Calculated properties

Li3Hg2In3Se8 [P-4] by HSE => bulk modulus 37 GPa
RbAu₃Se₂ [P-3m1] by vdW-DF => bulk modulus 14 GPa
Li₂BaCd₂Ge₂ [R-3m] by PET-MAD-S 1.6 (machine-learned potential) => bulk modulus 38 GPa
ordered Sr₀.₇₅Ca₀.₂₅Se [Pm-3m] by GGA-PBEsol => bulk modulus 47 GPa
Ti6Mo3WRh2 [I4mm] by PET-OMat-S (machine-learned potential) => bulk modulus 176 GPa
VW₂Si₆ [Immm] by PET-OMat-S (machine-learned potential) => bulk modulus 199 GPa
MoMn2Al [P4/mmm] by PET-OMat-S (machine-learned potential) => bulk modulus 204 GPa
MnPd₃Ga₂ [P4/mmm] by PET-OMat-S (machine-learned potential) => bulk modulus 133 GPa
Ca₃MgS₄ [Cmmm] by GGA-PBEsol => bulk modulus 65 GPa
BaCuCrTe3 [P21/m] by SevenNet-0 (machine-learned potential) => bulk modulus 37 GPa
IrRhSn [Pnma] by GGA-PBEsol => bulk modulus 227 GPa
IrPtNi₂Si₄ [Pm] by MACE-MPA-0 (machine-learned potential) => bulk modulus 170 GPa